1. ordered Hf$_{0.5}$Zr$_{0.5}$V$_2$ (Cm): PET-OMAD-S (machine-learned potential) E$_f$ 0.0 eV/atom
2. SrPtS$_2$O (Cmcm): r2SCAN+rVV10 E$_f$ -1.2 eV/atom
3. Ta3SiC (Cmcm): PBEsol E$_f$ -0.7 eV/atom
4. CaFePtSi2 (I-4m2): PET-OMat-S (machine-learned potential) E$_f$ -0.7 eV/atom